With DFT-PBE, we obtain for ScLaBiAlO<sub>6</sub> (R3) a directionally averaged hole effective mass (harmonic mean) of 3.618 m_0.

Calculations on smithsonite (ZnCO3) (R-3c) with GW (G₀W₀@PBE) yield a calculated energy gap of 5.96 eV.

With DFT-PBE, we obtain for K<sub>2</sub>PbSiTe<sub>4</sub> (C2/m) (biaxially strained by +1.5% in the (001) plane, cell otherwise fixed) a DOS within ~0.2 eV of E<sub>F</sub> of 0.535 states/eV per atom, an E<sub>strain</sub> of 2.683 meV atom⁻¹ and a ⟨σ<sub>∥</sub>⟩ (tension positive) of 0.801 GPa.

With DFT-r2SCAN, we obtain for ErCuSn (F-43m) (constrained to the ErAuSn lattice) a magnetization M of 0.96 μ_B/atom.